Simulation summary

We ran PET-OMat-S (machine-learned potential) on Cs2CaMg2Te4 [#12] and found that its G_VRH is 10.13 GPa, its E_Hill is 25.43 GPa, its polycrystalline Poisson's ratio ν (Hill average) is 0.255, its longitudinal sound velocity vl (polycrystalline) is 2.750 km s⁻¹, its aggregate shear-wave velocity VS is 1.578 km s⁻¹ and its Debye temperature ΘD from the average sound velocity is 153.6 K.
We ran optB88-vdW on TaS2H [#160] and found that its hole conductivity effective mass (directional harmonic mean) is 0.781 m₀.
We ran MS0 on La2Mn2Al2C [C2/m] and found that its calculated band-gap energy is 0.0 eV.
Experimentally, Y2O3 (Ia-3) has a density of 5.01 g/cm³ (298 K) and a = 10.6 Å. We ran DFT (r2SCAN) on bixbyite Y2O3 and found that its mass density is 5.021 g/cm^3, its nearest-neighbor distance averaged over all atoms is 2.251 Å, its a is 10.61 Å and its average nearest-neighbor distance at the 6-coordinate Y site is 2.285 Å.